According to r2SCAN meta-GGA, a Ga atom (bonded to 5 O; 2.48 Å from the defect) at an O vacancy holding two H (charge +2; as one H on metal and a hydroxyl; the missing O was bonded to 3 Ga; nearest metals Ga at 1.9 Å, Ga at 2.0 Å, Ga at 2.1 Å, Zn at 3.0 Å and Ga at 3.1 Å) in amorphous Ga-Zn oxide (Ga:Zn = 5:1) (remark: such values missed their lab check; a learned potential made the glass) has a ⁷¹Ga quadrupolar coupling constant C_Q of 14.9 MHz and an electric-field-gradient (EFG) asymmetry η of 0.62.
According to r2SCAN+rVV10, the TiN/o-Hf₀.₅Zr₀.₅O₂/TiN stack in short circuit ((001)-oriented Pca2_1 film, Ti-terminated (111) electrodes) (8 cation planes thick, ordered alloy, rock-salt TiN strained to fit the film, abrupt single-domain model, polarization counted from cubic fluorite, polarized from bottom to top, with one O vacancy between cation planes 5 and 6 from the bottom, on a site that is threefold in the bulk, one per 79 Å², neutral cell, planes counted from the interface that the polarization points away from) (remark: not checked against measurements; the film became distorted at an interface) has an out-of-plane component of the cation–anion relative polar displacement for cation layer 2 of 0.25 Å, an out-of-plane component of the cation–anion relative polar displacement for cation layer 3 of 0.26 Å, an out-of-plane component of the cation–anion relative polar displacement for cation layer 4 of 0.26 Å, an out-of-plane component of the cation–anion relative polar displacement for cation layer 5 of 0.26 Å, an out-of-plane component of the cation–anion relative polar displacement for cation layer 6 of 0.27 Å and an out-of-plane component of the cation–anion relative polar displacement for cation layer 7 of 0.18 Å.
At the r2SCAN molecular dynamics level, the recoil ejection of O from the surface of reconstructed a-Al₂O₃ surface with F (PKA: O with 3 O–Al bonds to the surface, depth from topmost atom: 1.41 Å, E_PKA = 12.66 eV, direction: outward normal, cell: 1.11 nm², temperature: 0 K, one trajectory) (remark: a learned potential made the glass) shows an instantaneous Ek of O in the surface-normal direction at 4.42 fs of 11.53 eV, an instantaneous Ek of O in the surface-normal direction at 9.28 fs of 8.29 eV, an instantaneous Ek of O in the surface-normal direction at 14.21 fs of 5.04 eV, an instantaneous Ek of O in the surface-normal direction at 22.33 fs of 2.52 eV, an instantaneous Ek of O in the surface-normal direction at 32.73 fs of 1.74 eV and an instantaneous Ek of O in the surface-normal direction at 44.97 fs of 1.25 eV.
According to ωB97M-V/SMD//B3LYP-D4, aqueous-phase Ta–O bond scission in the Ta₂O₅ cluster model TaO(OH)₂-OTaO(OH)₂ by CH3COOH (3 additional explicit water molecules, 1 M etchant, pathway in which the metal first binds the incoming group) (remark: this method missed its lab check; includes the metal's uptake of water; the metal may hold too few waters; forms with a further bridge, which can be much lower, were left out) has an electronic energy ΔE of the third TS (transfer of H) measured from the isolated reactants of -127.4 kJ/mol.
At the r2SCAN on r2SCAN+rVV10 geometries level, an O atom (bonded to C; O-C 1.17 Å; one of 3 alike) of intact adsorbed W(CO)6 on clean (101̄0) surface of GaN (at a coverage of 1.01/nm²) (remark: at best metastable, as a reacted form is lower) shows a ground-state partial charge on O from Bader analysis of -1.19 e, a net Bader charge of the core-ionized oxygen atom, core-hole charge included of -0.74 e, a number of electrons gained by the adsorbate on core-hole formation from Bader analysis, which overestimates the charge transfer of 0.26 and a range (max − min) of O 1s shifts over like atoms in the initial-state approximation of 0.20 eV.
At the GGA-PBEsol level, Ho-substituted Pbca Hf₀.₅Zr₀.₅O₂ (antipolar orthorhombic), Ho/(all cations) = 18.8%, compensating O vacancy site fraction = 4.69% (stress-free, Hf₁₃Zr₁₃Ho₆O₆₁ SQS supercell, one configuration) (remark: not checked against measurements; the antipolar phase is strongly distorted; a more distorted form of the stress-free antipolar phase is lower) shows a pseudocubic lattice parameter, shortest axis of 5.090 Å, an intermediate pseudocubic lattice constant of 5.135 Å and a length of the longest pseudocubic cell edge of 5.211 Å.
According to ωB97M-V//r2SCAN+rVV10 with a CCSD(T) cluster correction, the reaction O-H* + SiH(NMe2)3 → O-SiH(NMe2)2* + HNMe2 (first ligand exchange) on Ge(100)-(2×1), with one OH and one H on each dimer, and every OH on the same side of the row (1.28 nm² cell) (remark: r2SCAN+rVV10 missed its lab check on barriers) has an Ea (relative to the adsorbed state) of 0.67 eV, a transition-state energy relative to the separated reactants of -0.20 eV, an activation energy of the reverse reaction starting from the adsorbed products of 1.04 eV and an overall energy barrier including desorption (largest rise from any state to a later one) of 0.67 eV.
At the RPBE + transition-state theory with a kT/h prefactor level, a regular Al-O bond near the interface of amorphous-Al₂O₃-supported orthorhombic HfO₂(100) (1.1 Å into the amorphous Al2O3 from interface 1, total charge 0, reaction: Al-O + H2 → Al-H + H-O) (remark: one path at one site in one model; may include a change elsewhere in the stack; r2SCAN's zero-point terms may not suit the hybrids; not checked against measurements) shows a common logarithm of the forward rate coefficient in s⁻¹, with zero-point correction, at 125 °C of 5.8, a common logarithm of the forward rate coefficient in s⁻¹, with zero-point correction, at 400 °C of 8.9, a log10 k_−1 (k_−1 in s⁻¹, reverse step, ZPE-corrected) at 125 °C of 8.2 and a log10 k_−1 (k_−1 in s⁻¹, reverse step, ZPE-corrected) at 400 °C of 10.4.
According to RPBE, a regular Si-O bond near the interface of orthorhombic Hf0.5Zr0.5O2(100) on amorphous SiO2 (0.6 Å into the amorphous SiO2 from interface 1, total charge 0, reaction: Si-O + HCl → Si-Cl + H-O) (remark: one path at one site in one model; not checked against measurements) has a forward activation energy of 2.93 eV, an activation energy for the reverse reaction, Ea,r of 1.76 eV and an EFS − EIS of 1.17 eV.
According to rev-vdW-DF2, the band of the rock of CH3 bonded to N (mixed with the N-C stretch of CH3 bonded to N; antisymmetric deformation of CH3 bonded to N; the highest in wavenumber of 3 such; one mode per cell) at the reacting site after the step O-Hf(C5H5)(NMe2)2* → O-HfH(C5H5)(NMe2)* + MeN=CH2 (earlier: HfCp(NMe2)3 binds at O-H and loses NMe2 as HNMe2) on α-cristobalite SiO₂(101) with a single-silanol density of 4.9 nm⁻² (in-plane cell area of 1.6 nm²) (remark: such values missed their lab check in r2SCAN+rVV10; the product may have lower forms) has a wave number (harmonic) of 1247 cm-1.
According to DLPNO-CCSD(T)/CBS//B3LYP-D4 plus ωB97M-V/SMD solvation, the aqueous reaction of HF with B(OH)₂-OSi(OH)₃ (a model cluster for borosilicate glass) that breaks the B–O bond (associative pathway, 2 additional explicit waters, etchant concentration 1 mol/L) (remark: this method missed its lab check; the change with temperature is unreliable) has a common logarithm of the transition-state theory (TST) rate per bond per second in 1 molar etchant at 80 °C of 0.9.
At the harmonic transition-state theory on optB88-vdW//rev-vdW-DF2 level, the reaction AlI3* → AlI2* + I* on Al/Ni-terminated NiAl(110) precovered with 3.0 Me-amd per nm² (1.64 nm² cell, Me-amd: N,N'-dimethylacetamidinate) (remark: the same calculation in rev-vdW-DF2 missed its lab check on clean surfaces' barriers; any barrier to entering the layer is left out; no saddle, as the path falls straight to the products; may be too fast, as any rise to the separated fragments isn't counted) shows a decadic logarithm of the reactive sticking coefficient at 300 °C in the absence of blocking by the layer of -3.1.
According to r2SCAN+rVV10, the reaction CH2* → CH* + H* (decomposition of an adsorbed fragment; the group's H moves to a surface Ge atom that is three or more bonds from its site) bridging neighbouring atoms of two dimers in one row (Ge and Ge) on Ge/Si(001)-2×1 with its top layer made of Ge and nothing else adsorbed (in-plane supercell area of 2.36 nm²) (remark: this method missed its lab check on barriers; a state with two lone dangling bonds may have a lower, spin-polarized form; the surface rearranged as it relaxed) has an activation energy Ea of 2.51 eV and a ΔE‡_rev of 1.02 eV.
According to HSE06 hybrid DFT, a defect pair of Sc substituting for Al and Zr substituting for Al (Sc_Al–Zr_Al) in wurtzite AlN (minimum-energy configuration at every charge state) (remark: not checked against measurements) has a minimum principal component of the elastic dipole tensor for q = 0 (positive = expansive) of 19.5 eV, a P2 (q = 0), elastic dipole tensor eigenvalue with P1 ≤ P2 ≤ P3 (positive for expansion) of 22.5 eV and a P1 in the 0 charge state (elastic dipole principal values ordered P1 ≥ P2 ≥ P3, positive for dilatation of the crystal) of 26.4 eV.
According to rev-vdW-DF2, bond scission in IrCl(CO)₃* to give IrCl(CO)₂* and CO* on Ir(111) with a pre-existing C₂H₅ adlayer of density 3.9 nm⁻² (in-plane cell area 1.03 nm²) (remark: this method missed its lab check on clean surfaces' barriers; the layer rearranges into a higher form than its reference, and a lower one may exist; an adsorbed state may be short-lived; it may split as it lands) has a barrier height from the adsorbed reactant to the transition state of 0.30 eV.
According to r2SCAN on HSE06 geometries, Bi substituting for Si (Bi_Si) in beta-Si₃N₄ (P6₃/m, #176) (charge 0, spin 1/2, about Cs symmetry, nucleus: N with 2 Si at 1.68 to 1.69 Å and 1 Bi at 2.09 Å, 3.48 Å from the atom with the most spin) (remark: this charge is never the stable one; in a test radical the isotropic part was over 25% off the all-electron value) has a ¹⁴N Fermi contact hyperfine constant of 40.4 MHz and a nitrogen-14 anisotropic hyperfine parameter (A∥ − a)/2 of 8.17 MHz.
At the r2SCAN+rVV10 on rescaled rev-vdW-DF2 geometries level, outward diffusion of H at the Al-terminated Al3Ti(110) surface (the most weakly bound atom of an adsorbed layer of 10.0 H atoms/nm² (7 per cell), with the others left on the surface, from its most stable site 2.15 to 5 Å deep to that up to 2.15 Å deep) (remark: not checked against measurements) shows an overall activation barrier Ea (not ZPE-corrected) of 1.07 eV.
At the rev-vdW-DF2 level, Mo((CH3)3CN)2 adsorbed on Si-terminated Mo5Si3(110) shows a nearest surface Si distance from adsorbate Mo of 2.31 Å, a shortest Mo-Mo bond length at the adsorbate/surface interface of 2.79 Å, a nearest surface Mo distance from adsorbate N of 2.11 Å, a r_max(C–C), adsorbate-internal bonds of 1.54 Å, a maximum Mo–N bond distance in the adsorbate of 2.23 Å and a d(C–N) in the adsorbate of 1.51 Å.
At the r2SCAN + Landauer transport level, S solute at the (112̄4)[11̄00] STGB in hcp Ru (interstitial solute, N/A = 3.1 nm⁻²) (remark: this method missed its lab check on pure metals' clean boundaries; may not be converged) shows a solute-induced increase in specific grain boundary resistance of -0.116 fΩ m², a resistance–area product (RA) of 0.626 fΩ m², a ⟨R⟩, average electron reflection probability of 52.4 % and an area-normalized Landauer conductance of 0.8372 ×10¹⁵ S/m².
At the r2SCAN-D4//ωB97X-D3(BJ) level, the gas-phase ion-pair formation e⁻ + La(NH2)(OEt)2 → La(OEt)2⁺ + NH2⁻ + e⁻ (remark: not checked against measurements) shows a 0 K thermochemical limit for the reaction of 7.83 eV.
According to DD-RSH-CAM, a Pd interstitial defect (Pdᵢ) in CdI2-type HfS₂ has a minimum Pd–S interatomic distance in charge state +2 of 2.54 Å, a minimum Pd–S interatomic distance in charge state +1 of 2.52 Å and a minimum Pd–S interatomic distance in charge state 0 of 2.36 Å.
According to r2SCAN meta-GGA, W on Hf's site in HfO2 (Pca21) (net spin 2 μB at charge -2 and 1 μB at charge -3) (remark: one charge is never the lowest (negative U); this method missed its lab check) has a (-3/-2) defect level above the top of the valence band of 4.26 eV and a (-3/-2) defect level below the bottom of the conduction band of 0.68 eV.
According to LAK on r2SCAN geometries, an O atom (of a hydroxyl; neighbours Ga at 2.03 Å (which has 5 O), Ga at 2.10 Å (5 O), In at 2.31 Å (6 O); H at 0.971 Å; 0.97 Å from the defect) at interstitial H (charge +1; as a hydroxyl; nearest metals Ga at 2.5 Å, In at 2.6 Å, Ga at 2.6 Å, Ga at 2.7 Å and In at 2.8 Å) in amorphous InGaO_x (In/Ga = 1/1) (remark: such values missed their lab check; a learned potential made the glass; includes a lasting rearrangement of the glass) has a C_Q(¹⁷O) of -7.04 MHz and an electric-field-gradient (EFG) asymmetry η of 0.32.
According to PBEsol on rescaled r2SCAN geometries, an unsupported 1.3-nm-thick nanosheet with (100) faces, made of TiSi (Pnma, #62) (16 atomic planes, Ti termination top and bottom, bulk-truncated d12(Ti–Si) = 0.86 Å, 300 K, I ∥ [010]) (remark: not checked against measurements; very sensitive to the Fermi level) has a conductivity normalised by its bulk value at the same constant τ of 0.276.